First-principles data

Compound, Case, Theory, Remark, Result
a-Si3N4 slab terminated by NH2 (4.3 nm⁻²) and NH (4.3 nm⁻²), "Mo(CO)6 adsorbed on a full inhibitor layer of butylamine (bound by BuNH2 → C4H11N*; 1.7 per nm²), 1.16 nm² surface unit cell", transition-state theory on r²SCAN+rVV10, not checked against measurements; one patch of a glass that a learned potential made; the slab has a lower form; with estimated vibrations, Arrhenius activation energy of molecular desorption at 250 °C 0.47 eV; log10 of the desorption prefactor of the molecularly adsorbed species in s⁻¹ at 250 °C 16.4; common logarithm of k_des in s⁻¹ for the molecularly adsorbed species leaving intact at 150 °C 10.8; common logarithm of k_des in s⁻¹ for the molecularly adsorbed species leaving intact at 250 °C 11.9; common logarithm of k_des in s⁻¹ for the molecularly adsorbed species leaving intact at 350 °C 12.6
bare Ru(0001), "bis(cyclopentadienyl)dimethylhafnium adsorbed, 1.01 nm² cell", transition-state theory on r²SCAN+rVV10, -, Arrhenius activation energy of molecular desorption at 250 °C 1.95 eV; log10 of the desorption prefactor of the molecularly adsorbed species in s⁻¹ at 250 °C 17.9; common logarithm of k_des in s⁻¹ for the molecularly adsorbed species leaving intact at 150 °C -5.3; common logarithm of k_des in s⁻¹ for the molecularly adsorbed species leaving intact at 250 °C -0.9; common logarithm of k_des in s⁻¹ for the molecularly adsorbed species leaving intact at 350 °C 2.1; common logarithm of k_des in s⁻¹ for the molecularly adsorbed species leaving intact at 450 °C 4.2